{"compound": "Sc4Se3Te3", "space_group": "C2", "system": "+3.6% shear strain between [010] and [001]", "method": "MS2", "energy relative to the unstrained structure [meV atom⁻¹]": 2.706, "shear stress [GPa]": 0.834}
{"compound": "zinc-blende BP", "system": "+1.2% biaxial strain in the (110) plane", "method": "GFN1-xTB (tight binding)", "energy relative to the unstrained structure [meV atom⁻¹]": 4.208, "average of the two in-plane principal stresses (tension taken as positive) [GPa]": 4.601}
{"compound": "zinc-blende GeC", "space_group": "F-43m", "method": "DFT (PBEsol)", "polycrystalline Poisson's ratio ν (Hill average)": 0.181, "estimated Vickers hardness (empirical correlation) [GPa]": 22.83, "longitudinal wave speed c_L in a polycrystal [km/s]": 8.119, "aggregate shear-wave velocity V_S [km/s]": 5.068, "elastic-constant Debye temperature T_D [K]": 727.4}
{"compound": "As4Sn3", "space_group": "P63/m", "method": "hybrid DFT (HSE06)", "calculated electronic band gap [eV]": 0.0}
{"compound": "SnWO5", "space_group": "Pmn21", "system": "+3% uniaxial strain along [100]", "method": "DFT (PBE)", "electron band mass [m0]": 0.68}
{"compound": "BaHf2O6Sr", "space_group": "P4/mmm", "method": "LDA+U", "electron band mass [m0]": 0.45}
{"compound": "HfSi4Ti2V", "space_group": "Pmm2", "method": "PET-OMAD-S (machine-learned potential)", "formation enthalpy [eV/atom]": -0.5}
{"compound": "MoO2", "space_group": "P42/mnm", "system": "on the lattice of VO2", "method": "DFT (LDA)", "near-Fermi-level density of states (DOS, window half-width ≈ 0.2 eV) [states/eV per atom]": 0.392}
{"compound": "Fe2CoPd", "space_group": "P-6m2", "method": "DFT (LDA)", "magnetic moment per atom [Bohr magnetons per atom]": 1.8}
{"compound": "In", "space_group": "I41/amd", "method": "DFT (PBEsol)", "remark": "doubtful", "Fermi-surface average of v_F [10⁵ m/s]": 12.78}
{"compound": "Cl2Ni", "system": "two-dimensional (2D) nanosheet, -1.2% biaxial strain in its plane", "method": "PBE+U", "valence band maximum below the vacuum level [eV]": 7.6}
{"compound": "CSi", "space_group": "P63/mmc", "method": "AM05", "near-Fermi-level density of states (DOS, window half-width ≈ 0.2 eV) [states/eV per atom]": 0.113}